Calculated properties

amorphous GaZnO_x (Ga/Zn = 1/1), Zn atom (bonded to 4 O; 2.92 Å from the defect) at an O vacancy (charge +2; the missing O was bonded to 1 Ga and 3 Zn; nearest metals Ga at 2.1 Å, Zn at 2.7 Å, Zn at 2.8 Å, Zn at 2.9 Å and Ga at 3.2 Å)
functional: LAK on r²SCAN geometries
remark: such values missed their lab check; a learned potential made the glass; includes a lasting rearrangement of the glass; the sign means little, as η is near 1
⁶⁷Zn C_Q: 20.2 MHz

hydroxylated α-Al2O3(0001), with 15.3 bridging OH per nm², ordered monolayer of the aminosilane C15H36N2Si (O-H* + R-SiMe2(NMe2) → O-SiMe2R* + HNMe2, R = 11-aminoundecyl)
functional: optB88-vdW on rev-vdW-DF2 geometries
remark: this kind of calculation missed its lab check
optimal packing density among 2.04, 2.56 and 3.41 (lowest energy per molecule): 2.04 molecules/nm²

clean Rh(111) surface, Cl atom (bonded to Ga, and to Rh of the surface; one of 2 alike) of intact adsorbed GaCl3, adsorbate coverage of 1.01 per nm²
functional: PBEsol ΔSCF on r²SCAN+rVV10 geometries
remark: its lab check passed, but had no case like this; at best metastable, as a reacted form is lower
BE(Cl 2p3/2) relative to the Fermi edge with single-line experimental calibration: 198.12 eV

clean Cu(111) surface, C atom (bonded to 3 H and N; one of 6 alike) of intact adsorbed P(NMe2)3, adsorbate coverage of 1.14 per nm²
functional: r²SCAN+rVV10
smallest bonded C–H distance: 1.09 Å
longest C-H bond distance: 1.11 Å
bond distance R(C–N): 1.45 Å
height h above the top non-H atom of the adsorbate-free slab: 2.9 Å

five-coordinate site of ScF₃(100), reaction Sc* + 3 F* + 2 Zn(C2H5)2(g) → Sc vacancy + ScF(C2H5)2(g) + 2 ZnF(C2H5)(g) at a top Sc atom (originally bonded to 5 F), 1.62 nm² surface cell
functional: RPBE//r²SCAN+rVV10
remark: r2SCAN+rVV10 missed its lab check on which materials etch; includes a rearrangement of the surface; the vacancy's form may be peculiar to r2SCAN+rVV10
overall reaction energy per removed atom: 7.37 eV

the aqueous cleavage of the Si-Si bond of Si(OH)2-Si on an edge of a ten-atom cage cut from silicon and capped with H, as on a (100) face (a cluster model of silicon) by F⁻ with NH4⁺, 3 further explicit waters, etchant at 1 mol/L, its parts already together, associative path
functional: LC-ωPBE-D3(BJ)/SMD//B3LYP-D4
remark: this method missed its lab check
relative Gibbs energy of the post-reaction complex (25 °C, separated reactants as zero): -47.2 kJ/mol

solid Y(phen)(acac)3, hypothetical molecular crystal isostructural with its erbium counterpart, space group P21/c, 4 formula units per primitive cell
functional: rev-vdW-DF2
crystal density: 1.379 g cm⁻³
unit cell dimension along the unique axis: 20.795 Å

the gas-phase ligand exchange ScH2Cl + BH3 → ScH3 + BH2Cl
functional: ωB97X-D3(BJ)
first reactant's reacting Sc–Cl bond length: 2.29 Å
MBO(Sc–Cl) for the reacting bond in the first reactant: 1.01
first reactant's Hirshfeld charge on scandium: 0.72 e
d(B–H) of the reacting bond in the second reactant: 1.20 Å
B–H Mayer bond order in the second reactant (reacting bond): 0.98
q_Hirshfeld(B) in reactant 2: 0.18 e

gaseous CoI, name: cobalt monoiodide
functional: binary-encounter-Bethe (BEB) theory on Hartree-Fock orbitals with an ωB97M-V threshold
remark: not checked against measurements
electron-impact TICS at 200 eV: 6.94 Å²
electron-impact TICS at 500 eV: 4.24 Å²
electron-impact TICS at 1000 eV: 2.64 Å²

BN (F-43m), Si on B's site next to Si on B's site, charge +1, spin 1/2, about C2v symmetry, nucleus: N with 3 B at 1.55 to 1.57 Å and 1 Si at 1.70 Å, 1.7 Å from the atom with the most spin, mean of 4 alike
functional: r²SCAN on HSE06 geometries
¹⁴N NQCC: -0.70 MHz
net spin within the atom's Voronoi cell: 0.039 electrons

solid Hf(C15H39N4Si3)(NHtBu) (C15H39N4Si3 has SMILES C[Si](C)(C)[N-]CCN(CC[N-][Si](C)(C)C)CC[N-][Si](C)(C)C), molecular crystal, space group Cc, 2 formula units per primitive cell, hypothetical packing copied from the Zr analogue, an ordered model of a disordered crystal
functional: r²SCAN-D4//rev-vdW-DF2
remark: the same calculation in rev-vdW-DF2 missed its lab check on differences between like compounds; melting and decomposition are ignored; this method overstates metal-organics' vapor pressures, on average over tenfold
decimal logarithm of the saturated vapour pressure in Pa at 25 °C: -2.7
decimal logarithm of the saturated vapour pressure in Pa at 150 °C: 3.2
decimal logarithm of the saturated vapour pressure in Pa at 200 °C: 4.7
decimal logarithm of the saturated vapour pressure in Pa at 250 °C: 5.9
T_subl at p_sat = 1 Torr: 393 K

amorphous In-Ga-Zn oxide (In:Ga:Zn = 1:3:6), Ga atom (bonded to 4 O; 3.86 Å from the defect) at interstitial H (charge -1; as a hydroxyl; nearest metals Ga at 2.3 Å, Zn at 2.3 Å, Zn at 2.6 Å, Zn at 2.7 Å and Zn at 2.8 Å)
functional: LAK on r²SCAN geometries
remark: such values missed their lab check; a learned potential made the glass; metals trap two of the electrons, and in HSE06 such forms are almost never as stable as charge +1
⁷¹Ga C_Q: 22.3 MHz

H-terminated Si(100)-(2×1) (one H per dimer atom), surface Si atom (bonded to H and 2 Si; level with the adsorbate-free surface's top heavy atom) beside adsorbed atomic Cl, adsorbate coverage of 0.85 per nm²
functional: r²SCAN+rVV10
remark: a bond of the surface opens
bond distance R(Si–H): 1.49 Å
r(Si-Si): 2.31 Å

ordered Hf₀.₅Zr₀.₅O₂ (Pc), pair made of a strontium-for-hafnium substitution and an interstitial hydrogen atom, ordered alloy, lowest-energy configuration for each charge state
functional: r²SCAN
remark: not checked against measurements
trace of the relaxation volume tensor for q = -1, EF at the VBM: 15.0 Å^3
relaxation volume for q = -1, EF at the CBM: 12.9 Å^3
linear strain dependence of the formation energy under in-plane biaxial tension on (001), defect charge -1, Fermi level pinned at the valence band edge: -255 meV/%
formation energy change per unit tensile strain under [100] uniaxial stress, q = -1, EF at the valence band maximum: -57 meV/%

tetragonal SrTiO₃, iridium-for-titanium substitution, spin magnetic moments of 3 and 2 μB in charge states +2 and +1, respectively
functional: HISS
remark: depends on the cell's size; may include a distortion of the host itself; such values missed their lab check
reorganization energy in charge state +2, from the optimized geometry of charge state +1: 0.95 eV
Huang–Rhys factor in charge state +2, starting from the geometry of charge state +1: 17
effective vibrational energy ħΩ of the charge +2 state along the +2/+1 configuration coordinate: 46 meV
reorganization energy in charge state +1, from the optimized geometry of charge state +2: 0.98 eV
Huang–Rhys factor in charge state +1, starting from the geometry of charge state +2: 17
effective vibrational energy ħΩ of the charge +1 state along the +2/+1 configuration coordinate: 48 meV

AlF2 adsorbed on Al-terminated Al3Ta(110) precovered with 8.6 C per nm², 1.4 nm² cell
functional: RPBE//rev-vdW-DF2
remark: the same calculation in rev-vdW-DF2 missed its lab check on clean surfaces; the surface itself rearranges; the layer rearranges into a lower form than its reference; the layer has a lower arrangement that the search missed; may include a further rebuilding of the surface
E_form (ref. Al(s), HF(g), H₂(g)): -3.84 eV

gaseous Mo(OAc)2, name: bis(acetato)molybdenum
functional: binary-encounter-Bethe (BEB) theory on G0W0 levels//ωB97X-D3(BJ)
remark: not checked against measurements
electron-impact TICS at 10 eV: 0.471 Å²
electron-impact TICS at 12 eV: 1.20 Å²
electron-impact TICS at 15 eV: 3.13 Å²
electron-impact TICS at 20 eV: 7.38 Å²
electron-impact TICS at 30 eV: 13.8 Å²
electron-impact TICS at 50 eV: 19.6 Å²

alpha-cristobalite SiO₂ (101) surface carrying 4.9 × 10¹⁴ single silanols/cm², band of the Hf-Cl stretch of Cl bonded to Hf (the lower in wavenumber of 2 such; one mode per cell) at the reacting site after the step Ta-O-H* + HfCl4 → Ta-O-HfCl3* + HCl (earlier: TaCl5 binds at O-H and loses Cl as HCl, then H2O replaces the grafted group's Cl with OH, releasing HCl (four times)), cell area 1.6 nm²
functional: rev-vdW-DF2
remark: the product may have lower forms
average interatomic distance in the bonds that stretch: 2.428 Å

NiAl (Pm3̄m), randomly distributed Cu_Ni substitutional defects, 11.8 defects per 100 lattice sites, i.e. 24% of the Ni sublattice
functional: PBEsol
RMS atomic displacement from lattice sites: 0.04 Å
largest principal strain against the perfect crystal at equal volume, in any cell, uncertain by up to 2 points: 0.3 %

Sc diffusion along the Rh(111)/Ti-terminated TiN(111) coincidence interface, 16:13 lattice match, 13.9° rotation, strains of -0.4% and -0.4% in TiN
functional: RPBE
remark: the same calculation in r2SCAN missed its lab check; an idealized interface; metastable, as the host can rebuild around the defect
Sc_Rh–V_Rh pair migration barrier along [1̄01]: 1.69 eV
Sc_Rh–V_Rh pair migration barrier along [12̄1]: 1.69 eV

interstitial Co in amorphous TeO₂, 0 charge state, average over supercells
functional: r²SCAN
remark: a learned potential made the glass
Co Bader charge, initial configuration of migration: 1.25 e
total spin moment at the initial state (IS) of the hop: 3 μ_B
NN distance of Co (initial state, IS, of the migration path): 1.90 Å
lattice strain energy of the amorphous network before the migration jump: 4.12 eV

TiSi (Pnma), vacancy-mediated palladium diffusion, substituting for Ti, with an Ti vacancy partner, cell setting b < c < a
functional: optB86b-vdW on r²SCAN geometries
remark: not checked against measurements; activation energies built on it missed their lab check
migration energy along [010]: 3.17 eV
upper bound on the migration barrier for three-dimensional diffusion: 3.62 eV
E_saddle,max (solute hops) − E_min (solute–vacancy pair): 1.33 eV

acetic acid adsorbed on bare amorphous HfO2, adsorbed without dissociation, 0.84/nm²
functional: rev-vdW-DF2//r²SCAN+rVV10
remark: not checked against measurements; one small patch, and a learned potential made the glass; at best metastable, as a reacted form is lower in r2SCAN+rVV10
adsorption energy, defined as E(adsorbate/surface) − E(surface) − E(free adsorbate): -1.70 eV

reaction Ru(hfac)2(CO)2* → Ru(CF3C(O)CC(CF3)O)(hfac)(CO)2* + H* on Ru(0001) precovered with 0.6 hfac per nm², 1.59 nm² cell, hfac: hexafluoroacetylacetonate
functional: harmonic transition-state theory on rev-vdW-DF2
remark: this method missed its lab check on clean surfaces' barriers; an adsorbed state may be short-lived; may be too fast, as any rise to the separated fragments isn't counted
log10(kf/s⁻¹) at 200 °C: 5.4
log10(kf/s⁻¹) at 300 °C: 6.8
log10(kf/s⁻¹) at 400 °C: 7.8